First-principles data

| crystal | system | functional | remark | result |
|---|---|---|---|---|
| amorphous Al$_2$O$_3$ with 7.2 OH/nm² | reaction [C6H5N]H* + InCp → [C6H5N]In* + CpH (InCp = (cyclopentadienyl)indium) at a full inhibitor layer of aniline (bound by aniline + OH* → C6H6N* + H2O; 4.5 per nm²), 1.11 nm² surface unit cell, gas-phase pressure of 10 Pa | transition-state theory on r2SCAN+rVV10 | not checked against measurements; from a constrained structure, not a true saddle; one patch of a glass that a learned potential made; the final products' energy is unknown; the slab has a lower form; with estimated vibrations | lg(r$_{net}$ / s⁻¹) per site, competing pathways excluded, T = 150 °C -39.6; lg(r$_{net}$ / s⁻¹) per site, competing pathways excluded, T = 250 °C -32.0; lg(r$_{net}$ / s⁻¹) per site, competing pathways excluded, T = 350 °C -26.8 |
| clean (110) facet of W | reaction C2H5S* → C2H5* + S* at a full inhibitor layer of diethyl disulfide (bound by Et2S2 → 2 C2H5S*; 2.7 per nm²), 1.48 nm² surface unit cell | transition-state theory on optB88-vdW//r2SCAN+rVV10 | r2SCAN+rVV10 missed its lab check on layers' densities and losses; the loss may only thin the layer; the product can fall back, so it assumes a further step that takes 1 s; the products may lie far above their lowest places; with estimated vibrations | lg(r$_{net}$ / s⁻¹) per site, competing pathways excluded, T = 150 °C 9.1; lg(r$_{net}$ / s⁻¹) per site, competing pathways excluded, T = 250 °C 7.3; lg(r$_{net}$ / s⁻¹) per site, competing pathways excluded, T = 350 °C 6.1; lg(r$_{net}$ / s⁻¹) per site, competing pathways excluded, T = 450 °C 5.2 |